Crystal & Symmetry & System & Theory & Remark & Result \\
\hline
AlNi & Pm-3m & Zn impurity, Δμ$_i$ ≤ 0 and vacancy E$_f$ ≥ 0 as the only bounds on the rich limits, no limits from other compounds & RPBE on r2SCAN geometries & the same calculation in r2SCAN missed its lab check; this route is in doubt & equilibrium activation energy of diffusion by Ni vacancies, from its most stable site (Ni-rich) 5.32 eV; equilibrium activation energy of diffusion by Al vacancies, from its most stable site (Ni-rich) 2.53 eV; equilibrium activation energy of diffusion by Ni vacancies, from its most stable site (Al-rich) 2.41 eV; equilibrium activation energy of diffusion by Al vacancies, from its most stable site (Al-rich) 3.78 eV \\
NiSi & Pnma & Ag impurity, Δμ$_i$ ≤ 0 and vacancy E$_f$ ≥ 0 as the only bounds on the rich limits, no limits from other compounds & PBEsol on r2SCAN geometries & the same calculation in r2SCAN missed its lab check; this route is in doubt & equilibrium activation energy of diffusion by Ni vacancies, from its most stable site (Ni-rich) 6.09 eV; equilibrium activation energy of diffusion by Si vacancies, from its most stable site (Ni-rich) 2.27 eV; equilibrium activation energy of diffusion by Ni vacancies, from its most stable site (Si-rich) 3.28 eV; equilibrium activation energy of diffusion by Si vacancies, from its most stable site (Si-rich) 4.18 eV \\